{"compound": "gaseous SiF(NH2)", "system": "name: amidofluorosilicon", "method": "binary-encounter-Bethe (BEB) theory on G0W0 levels//ωB97X-D3(BJ)", "remark": "not checked against measurements", "total ionization cross section at an incident electron energy of 70 eV [Å²]": 6.89, "total ionization cross section at an incident electron energy of 100 eV [Å²]": 6.81, "total ionization cross section at an incident electron energy of 200 eV [Å²]": 5.56, "total ionization cross section at an incident electron energy of 500 eV [Å²]": 3.36, "total ionization cross section at an incident electron energy of 1000 eV [Å²]": 2.06}
{"compound": "clean Rh(111)", "system": "ordered monolayer of the carboxylic acid C12H25NO2 (R-COOH → RCOO* + ½ H2, R = 11-aminoundecyl)", "method": "optB88-vdW on rev-vdW-DF2 geometries", "remark": "this kind of calculation missed its lab check", "surface density that minimises the energy per adsorbed molecule (4.02, 4.6 and 5.36 compared) [molecules/nm²]": 4.02}
{"compound": "AbC AbC-stacked SnSSe/ZrSe₂ heterobilayer with SnSSe on top, ordered S-Sn-Se from the bottom", "system": "site order bottom to top, uppercase = anion, coherently strained layers", "method": "optB86b-vdW", "remark": "not checked against measurements", "Δφ (electrostatic potential in vacuum, above minus below) [mV]": 205.5, "interlayer shear frequency ω_S in the rigid-layer model [cm⁻¹]": 19.3, "rigid-layer LBM frequency [cm⁻¹]": 31.9}
{"compound": "HfZrO4", "space_group": "Pc", "system": "Mg on Hf's site next to Y on Hf's site, polar orthorhombic phase, Hf and Zr in alternate (001) planes, charge 0, spin 1/2, about C1 symmetry, nucleus: Y with 7 O at 2.14 to 3.00 Å, part of the defect, 4.48 Å from the atom with the most spin", "method": "r²SCAN on HSE06 geometries", "remark": "a lower, rearranged state exists; the isotropic part lacks core polarization", "⁸⁹Y isotropic hyperfine coupling constant [MHz]": 0.07, "Y-89 axial HFCC b (A∥ = a_iso + 2b) [MHz]": -0.14}
{"compound": "α-quartz SiO2", "space_group": "P3221", "system": "Cd on Si's site, charge -1, spin 1/2, about C1 symmetry, nucleus: Cd with 4 O at 2.03 to 2.40 Å, part of the defect, 2.4 Å from the atom with the most spin", "method": "HSE", "remark": "the isotropic part lacks core polarization", "Fermi contact coupling constant of ¹¹¹Cd [MHz]": 22.7, "axial hyperfine parameter b of ¹¹¹Cd (defined by A∥ = a + 2b) [MHz]": 1.27}
{"compound": "ordered In₀.₂₅Al₀.₇₅P", "space_group": "P4̄3m", "system": "niobium on the aluminum site, ordered phase of the alloy", "method": "HSE", "FWHM at room temperature of the luminescence from electron capture by a centre of charge +1 [eV]": 0.24}
{"compound": "zinc-blende GaAs", "space_group": "F-43m", "system": "Ga on As's site, in its lowest form at each charge", "method": "DD-r²SCAN", "relaxation volume for q = -1, E_F at the VBM [Å^3]": 4.7, "relaxation volume of the defect with charge -1, electron chemical potential at the CBM [Å^3]": -13.5, "∂E^f/∂ε_biax, (001) plane, tensile ε > 0, q = -1, E_F = VBM [meV/%]": -25, "rate of change of the formation energy with uniaxial-stress tensile strain along [110], q = -1, Fermi energy at the valence band edge, lowest value over orientations [meV/%]": -33, "maximum strain derivative of the defect formation energy over orientations, uniaxial tension along [110], charge state -1, Fermi level at the VBM [meV/%]": 8}
{"compound": "zirconium(IV) carbide (ZrC)", "space_group": "Fm3̄m", "system": "(111) surface plane, Zr, 1.33 Å below the outermost atom, stepped cut of a 16.3 Å slab, 6.66 × 6.66 Å cell, 60° between the cell edges", "method": "r²SCAN", "remark": "may depend on the slab's thickness; r2SCAN probably overstates the clean faces' magnetism; the clean faces are a reconstruction, which may need heat to form", "Bader effective charge Q [e]": 1.59, "magnetic moment on the atom [μ_B]": 0.17}
{"compound": "InGaZnO₄:La (R3m) at a doping concentration of 7.7×10²⁰ cm⁻³ (6.25% of Ga replaced)", "system": "layered Ga/Zn ordering, periodically repeated neutral impurities, r2SCAN lattice of the pure host crystal, spin-orbit coupling not included", "method": "LAK on r²SCAN geometries", "remark": "not checked against measurements", "change in VBM energy due to doping, with the host atom cores as reference [eV]": 0.017, "Bloch spectral weight of the VB edge [%]": 96, "La contribution to the valence band maximum [%]": 0.1, "E_C(doped) − E_C(undoped) with the host cores aligned [eV]": 0.099, "remaining spectral weight at the bottom of the conduction band [%]": 94, "fraction of the conduction band edge state on lanthanum [%]": 0.5}
{"compound": "short-circuited TiN(111)/Pca2_1-ZrO₂(001)/TiN(111) heterostructure with each electrode terminated by its Ti plane", "system": "8 cation planes thick, rock-salt TiN strained to fit the film, abrupt single-domain model, polarization counted from cubic fluorite, with 1/2 O removed and 1/2 N added for each outermost cation at its top interface, polarized away from the top interface", "method": "r²SCAN+rVV10", "remark": "the same calculation in HSE06 missed its lab check; a band edge is near the Fermi level in r2SCAN+rVV10, so carriers may spill into the film; electrons in the film probably pin an interface's barrier", "n-type Schottky barrier with polarisation pointing away from the interface [eV]": 0.96, "Schottky barrier for electrons Φ_Bn (P toward the contact) [eV]": 0.24, "hole Schottky barrier height with polarization pointing away from the interface [eV]": 3.47, "p-type SBH (polarization into the interface) [eV]": 4.19}
{"compound": "scandium and molybdenum co-doped tetragonal-phase HfO₂ (P42/nmc), at 6.25% and 3.12% of cation sites, respectively", "system": "0 GPa, Hf₂₉Sc₂MoO₆₄ quasirandom supercell, single configuration", "method": "r²SCAN+rVV10", "remark": "not checked against measurements", "calculated VBM–CBM gap (counting any defect levels) [eV]": 2.60}
{"compound": "Ru(0001)-p(2×2)-O (θ = 1/4, hcp sites)", "system": "surface O atom (bonded to Ru, and to Si of the adsorbate; 0.9 Å above the adsorbate-free surface's top heavy atom) beside the adsorbed product of the step Si2Cl6 → SiCl3* + SiCl3* (SiCl3 = trichlorosilyl), coverage = 0.99/nm2", "method": "r²SCAN on r²SCAN+rVV10 geometries", "remark": "the product may have lower forms", "Bader effective charge of oxygen in the ground state [e]": -1.39, "Q_Bader of O (final state, incl. core-hole charge) [e]": -0.85}
{"compound": "H adatom on bare InAs(110)", "method": "transition-state theory on PBEsol with r²SCAN+rVV10's prefactor", "remark": "the same calculation in r2SCAN+rVV10 missed its lab check on barriers", "k_hop per path along the easiest direction (T = 25 °C) [s⁻¹]": 0.44, "k_hop per path along the easiest direction (T = 100 °C) [s⁻¹]": 230, "k_hop per path along the easiest direction (T = 250 °C) [s⁻¹]": 310000, "k_hop per path along the easiest direction (T = 400 °C) [s⁻¹]": 1.7e+07}
{"compound": "amorphous indium gallium zinc oxide with an atomic ratio of In:Ga:Zn = 4:2:3", "system": "In atom (bonded to 6 O; 3.75 Å from the defect) at interstitial H (charge +1; as a hydroxyl; nearest metals In at 2.6 Å, In at 2.7 Å, In at 2.8 Å, In at 2.9 Å and Ga at 3.1 Å)", "method": "HSE06 on r²SCAN geometries", "remark": "such values missed their lab check, which had only other elements; a learned potential made the glass", "indium-115 quadrupolar coupling C_Q [MHz]": 232}
{"compound": "a-Al₂O₃ surface, OH coverage 7.2 nm⁻²", "system": "etch step *Al + *OH + HCl(g) + H2O(g) → *Al-Cl + H2O(g) + H2O(g) (HCl turning OH into H2O, with H2O as the proton's relay), 1.11 nm² surface cell", "method": "RPBE//r²SCAN+rVV10", "remark": "not checked against measurements; a barrierless path may exist; a higher saddle may lie on the way; one patch of a glass that a learned potential made; other bonds change too; the saddle covers only a later part of the step; the saddle covers only part of the step; the saddle may be that of another motion; the surface is metastable, as it has a lower form", "reverse barrier from the adsorbed products [eV]": 0.16}
{"compound": "OH-terminated monoclinic HfO₂(001) (7.6 bridging OH nm⁻²)", "system": "band of the bend of OH bonded to two Hf (the 4th highest in wavenumber of 5 such; 2 modes per cell) at the reacting site after the step O-H* + (O)2HfCl2* → (O)3HfCl* + HCl (earlier: HfCl4 binds at O-H and loses Cl as HCl, then the grafted group loses Cl as HCl to another O-H; one surface proton had also moved), cell area 1.1 nm²", "method": "r²SCAN+rVV10", "remark": "not checked against measurements; the product may have lower forms", "I_IR per cell (E ⊥ surface) [km/mol]": 34}
{"compound": "β-Si₃N₄(0001) (NH₂: 6.0 nm⁻², NH: 6.0 nm⁻²)", "system": "band of the C-C stretch of CH3 bonded to C (mixed with the wag of CH2 bonded to C and Si; one mode per cell) at the reacting site after the step N-H* + Si(nPr)(OMe)3 → N-Si(nPr)(OMe)2* + MeOH, cell area 1.5 nm²", "method": "GGA-PBEsol", "remark": "not checked against measurements; the product may have lower forms", "I_IR per cell (E ⊥ surface) [km/mol]": 0.0}
{"compound": "the gas-phase ligand exchange NiCl2 + SiH3N(CH3)2 → Ni(N(CH3)2)Cl + SiH3Cl", "method": "ωB97M-V//ωB97X-D3(BJ)", "remark": "not checked against measurements; the saddle lies below the separated products", "TS enthalpy relative to isolated reactants (triplet surface, T = 298 K) [kJ/mol]": 7.5}
{"compound": "clean Ag(111)", "system": "ordered monolayer of the alkyne C6H10 (R-C≡CH → RCC* + ½ H2, R = butyl), 4.63 molecules/nm², 1 per cell", "method": "BEEF-vdW on rev-vdW-DF2 geometries", "remark": "this kind of calculation missed its lab check; such changes were mostly too negative", "coating-induced work function change [eV]": -1.41}
{"compound": "adsorbed Al(CH₃)₃ on Mo(110) with preadsorbed Cl at 8.0 atoms/nm²", "system": "surface cell area 1.12 nm²", "method": "optB88-vdW//rev-vdW-DF2", "remark": "the same calculation in rev-vdW-DF2 missed its lab check on clean surfaces; an adsorbed state may be short-lived; it binds differently on the clean surface", "weakening of adsorption relative to the clean surface (positive if weaker) [eV]": 1.13}
{"compound": "amorphous In-Ga-Zn oxide (In:Ga:Zn = 3:2:1)", "system": "O atom (bonded to 2 In, 1 Ga and 1 Zn at 1.91 to 2.24 Å), defect-free, quenched sample 4", "method": "LAK on r²SCAN geometries", "remark": "such values missed their lab check; a learned potential made the glass", "¹⁷O quadrupole coupling C_Q (eQV_zz/h) [MHz]": 3.10}
{"compound": "Hf(N(CH₃)₂)4 + HCOOH → Hf(N(CH₃)₂)3(HCOO) + HN(CH₃)₂ (gas phase)", "method": "collision theory for hard spheres 5 Å across", "remark": "not checked against measurements; no saddle was found, and the real rate may be far lower", "log10 k_∞ at 100 °C (upper limit, k_∞ in cm³ molecule⁻¹ s⁻¹)": -9.5, "log10 k_∞ at 200 °C (upper limit, k_∞ in cm³ molecule⁻¹ s⁻¹)": -9.4, "log10 k_∞ at 300 °C (upper limit, k_∞ in cm³ molecule⁻¹ s⁻¹)": -9.4, "log10 k_∞ at 400 °C (upper limit, k_∞ in cm³ molecule⁻¹ s⁻¹)": -9.3}
{"compound": "As-substituted zinc blende GaN (2.08% of anion sites)", "system": "unstrained Ga₄₈N₄₇As supercell", "method": "DFT-LDA", "remark": "not checked against measurements", "a-axis lattice constant [angstrom]": 4.480}
{"compound": "diamond(100)-(2×1), with one F on each dimer atom", "system": "etch step (*C)2CF2 + H(g) → (*C)CHF2 + *C• (H• breaking the C-C back bond; once the site has reacted with 1 F2), 1.01 nm² cell", "method": "transition-state theory on HSE06-D3(BJ)//r²SCAN+rVV10", "remark": "this method missed its lab check on barriers; semilocal DFT tends to lower or remove radicals' barriers", "log10 of the rate per vacant site in s⁻¹ for barrier crossing from the gas phase, 1 Torr and 25 °C": -23.7, "log10 of the rate per vacant site in s⁻¹ for barrier crossing from the gas phase, 1 Torr and 250 °C": -11.5, "log10 of the rate per vacant site in s⁻¹ for barrier crossing from the gas phase, 1 Torr and 600 °C": -5.0}
{"compound": "amorphous In-Zn oxide (In:Zn = 2:1)", "system": "In atom (neighbours O at 2.10, 2.12, 2.15, 2.29 and 2.58 Å; H at 1.99 Å; nearest metal In at 3.25 Å; 1.99 Å from the defect) at interstitial H (charge -1; as H on metal; nearest metals In at 2.0 Å, In at 2.1 Å, In at 2.8 Å, In at 3.0 Å and Zn at 3.0 Å)", "method": "r²SCAN", "remark": "not checked against measurements; a learned potential made the glass; usually not the lowest form at this charge; includes a lasting rearrangement of the glass; without the cell's charged background, about 0.2 eV higher per unit of positive charge; with the core hole its sign may differ", "In 1s binding energy shift in the initial-state approximation, relative to the In mean in the pristine film [eV]": 0.16, "initial-state chemical shift of the In 1s XPS binding energy from the same atom's defect-free value [eV]": 0.23}
{"compound": "a single Sb adatom at a close-packed step of Au(100)", "method": "transition-state theory on PBEsol with r²SCAN+rVV10's prefactor", "remark": "the same calculation in r2SCAN+rVV10 missed its lab check on barriers", "per-path rate constant for interlayer hopping down the step at 25 °C [s⁻¹]": 9.8e-09, "per-path rate constant for interlayer hopping down the step at 100 °C [s⁻¹]": 0.00012, "per-path rate constant for interlayer hopping down the step at 250 °C [s⁻¹]": 5.6, "per-path rate constant for interlayer hopping down the step at 400 °C [s⁻¹]": 2200}
{"compound": "sinoite (disilicon dinitride oxide)", "system": "oxygen-on-nitrogen antisite defect, total magnetization (μB): 1 for q = -2, 0 for q = -3", "method": "DD-r²SCAN", "remark": "one charge is never the lowest (negative U)", "configuration-coordinate difference ΔQ between the q = -2 and q = -3 equilibrium geometries [amu^½ Å]": 4.94, "largest shift in atomic position between the relaxed -2 and -3 charge states [angstrom]": 0.72}
{"compound": "boron nitride (BN)", "space_group": "F4̄3m", "system": "boron-on-nitrogen antisite defect, net charge 0, S = 1 spin state, roughly Cs-symmetric", "method": "PBEsol on HSE06 geometries", "remark": "the ground state is unsure", "integrated spin density summed over all B sites [electrons]": 1.45, "integrated spin density summed over all N sites [electrons]": 0.55}
{"compound": "amorphous HfO2 on amorphous InGaZn4O7", "system": "O atom (bonded to 3 Hf at 2.03 to 2.19 Å; 3.1 Å from the defect's centre; 3.4 Å into the amorphous HfO2 from the interface) at an O vacancy with added H (charge +3; 5.1 Å into the amorphous HfO2 from the interface) in a stack", "method": "PBEsol ΔSCF on HSE06 geometries", "remark": "atoms' shifts narrowly missed their lab check; one small model of the interface; includes a wider rearrangement of the stack; atoms move off their sites; the passivant doesn't stay bonded at the defect; the defect has rebonded away from its first site", "O 1s core-electron binding energy shift (ΔCEBE), zeroed at the interior average of the amorphous HfO₂ film without the defect [eV]": 0.58, "initial-state (IS) core-level shift ΔE_IS of O 1s, with the mean binding energy inside the defect-free amorphous HfO₂ taken as zero [eV]": 0.58, "final-state shift ΔE_FS(O 1s) vs. the mean line inside a-HfO₂ without the defect [eV]": 0.00}
{"compound": "amorphous Ga-Zn-O with Ga:Zn = 2:1", "system": "O atom (bonded to 2 Ga and 1 Zn; 3.89 Å from the defect) at an O vacancy with one H 2.6 Å away (charge -1; as H on metal; the missing O was bonded to 3 Ga; the metals nearest to the vacant site are Ga at 1.4 Å, Ga at 1.6 Å, Ga at 2.2 Å, Ga at 3.4 Å and Zn at 3.4 Å)", "method": "r²SCAN", "remark": "such values missed their lab check; a learned potential made the glass; metals trap two of the electrons", "¹⁷O quadrupole coupling C_Q (eQV_zz/h) [MHz]": 6.03, "quadrupole asymmetry parameter η": 0.22}
{"compound": "amorphous In-Ga-O with In:Ga = 1:5", "system": "O atom (bonded to 2 In and 2 Ga; 2.59 Å from the defect) at interstitial H (charge -1; as H on metal; nearest metals Ga at 1.6 Å, Ga at 2.3 Å, Ga at 2.4 Å, Ga at 2.9 Å and In at 3.2 Å)", "method": "LAK on r²SCAN geometries", "remark": "such values missed their lab check; a learned potential made the glass; usually not the lowest form at this charge", "¹⁷O quadrupole coupling C_Q (eQV_zz/h) [MHz]": -2.99}
{"compound": "clean AlN(101̄0)", "system": "N atom (in C2H6N; bonded to 2 C, and to Al of the surface) of reacted Sn(NMe2)4 (split into C4H12N2Sn (on Al and N), C2H6N (on Al and N) and C2H6N (on Al)), coverage = 0.59/nm2", "method": "r²SCAN on r²SCAN+rVV10 geometries", "remark": "other products may be lower", "Bader effective charge of nitrogen in the ground state [e]": -1.45, "Q_Bader of N (final state, incl. core-hole charge) [e]": -1.30, "number of electrons gained by the adsorbate on core-hole formation from Bader analysis, which overestimates the charge transfer": 0.17}